r²SCAN run on SnSi3O8 (space group Cmmm), neutral Si vacancy (site 1 of 2), 24-atom cell finished: total spin magnetic moment of the cell = 4 μB, maximum local spin moment = 0.542 μB
PBE run on Ti3NbAl2C2 (space group P3m1), (11-20) surface, 6.1 Å film finished: WF = 3.34 eV
PBE run on monoclinic Ag₂Co₅ (space group C2/m) finished: magnetic moment per atom = 1.21 Bohr magnetons per atom
optB88-vdW run on monoclinic ordered PtSe₁.₇₅Te₀.₂₅ (space group Cm) (remark: doubtful: it includes the strain energy of another functional's geometry) finished: formation energy per atom = -0.31 eV per atom
LDA run on orthorhombic Bi₂Cl₂IP (space group Pmn2₁) finished: harmonic mean of the directional hole effective masses = 0.860 m0, G_Hill = 9.68 GPa, isotropic Young's modulus in the Voigt–Reuss–Hill (VRH) scheme = 25.59 GPa, Poisson's ratio (Voigt–Reuss–Hill average) = 0.321
PET-MAD-S 1.6 (machine-learned potential) run on Sr2HfZrO6 (space group P4/mmm) finished: G_Hill = 99.32 GPa, isotropic Young's modulus in the Voigt–Reuss–Hill (VRH) scheme = 247.5 GPa, C11 = 287.7 GPa, C12 = 128.8 GPa, C13 = 70.41 GPa, C33 = 346.8 GPa
PBEsol run on monoclinic AlGa₂Li₃O₆ (space group C2/m) finished: bulk modulus = 183 GPa
PBE run on rhombohedral Al₂GaInSb₄ (space group R3m) (remark: doubtful: it includes the strain energy of another functional's geometry) finished: formation energy per atom = -0.15 eV per atom
PBE run on rhombohedral Co₈Cu₂TaTi (space group R3m), Co-site Au (site 4 of 4), 12.5% Au substitution finished: density of states within about 0.4 eV of the Fermi energy = 1.118 states/eV per atom, spin polarisation of the electronic states near the Fermi level = -38.77 %, total spin magnetic moment of the cell = 4.806 μB, maximum local spin moment = 1.123 μB
PBEsol run on cubic calcium fluoride hydride(110) (space group F-43m), 11.6-Å-thick slab finished: E_vac − E_VBM = 4.87 eV
WC run on zinc-blende GaP (space group F-43m), (110) surface, 5.8 Å film (remark: doubtful: it includes the strain energy of another functional's geometry) finished: γ_surf = 0.96 J/m2 [lab value: surface energy 1.5 J/m² (single crystal, (110) face, indentation bend fracture)]
PBE+D3(BJ) run on 1T-HfSe2 (space group P-3m1), sheet, 2 layers finished: mean nearest-neighbour (NN) spacing = 2.669 Å, vertical distance between the top and bottom atoms = 9.266 Å, mean interlayer distance = 6.101 Å